Calculated properties

## gaseous TiCl(OEt), name: chloro(ethoxo)titanium
binary-encounter-Bethe (BEB) theory on G0W0 levels//ωB97X-D3(BJ) results
remark: not checked against measurements
total electron-impact ionization cross section at 8 eV: 0.0530 Å²
total electron-impact ionization cross section at 10 eV: 0.285 Å²
total electron-impact ionization cross section at 12 eV: 0.857 Å²
total electron-impact ionization cross section at 15 eV: 2.73 Å²
total electron-impact ionization cross section at 20 eV: 6.07 Å²
total electron-impact ionization cross section at 30 eV: 10.7 Å²

## gaseous SiMe(OEt)2, name: diethoxo(methyl)silicon
binary-encounter-Bethe (BEB) theory on G0W0 levels//ωB97X-D3(BJ) results
remark: not checked against measurements
total electron-impact ionization cross section at 8 eV: 0.0528 Å²
total electron-impact ionization cross section at 10 eV: 0.328 Å²
total electron-impact ionization cross section at 12 eV: 0.799 Å²
total electron-impact ionization cross section at 15 eV: 2.68 Å²
total electron-impact ionization cross section at 20 eV: 7.35 Å²
total electron-impact ionization cross section at 30 eV: 14.4 Å²

## gaseous Cu(MeCp)2, name: bis(methylcyclopentadienyl)copper
binary-encounter-Bethe (BEB) theory on Hartree-Fock orbitals with an ωB97M-V threshold results
remark: not checked against measurements; its ionization threshold is unsure
total electron-impact ionization cross section at 8 eV: 0.154 Å²
total electron-impact ionization cross section at 10 eV: 1.37 Å²
total electron-impact ionization cross section at 12 eV: 2.86 Å²
total electron-impact ionization cross section at 15 eV: 5.27 Å²
total electron-impact ionization cross section at 20 eV: 11.0 Å²
total electron-impact ionization cross section at 30 eV: 19.5 Å²

## gaseous Ti(NMe2)(OH)2, name: (dimethylamido)dihydroxotitanium
binary-encounter-Bethe (BEB) theory on Hartree-Fock orbitals with an ωB97M-V threshold results
remark: not checked against measurements
total electron-impact ionization cross section at 8 eV: 0.0880 Å²
total electron-impact ionization cross section at 10 eV: 0.366 Å²
total electron-impact ionization cross section at 12 eV: 0.792 Å²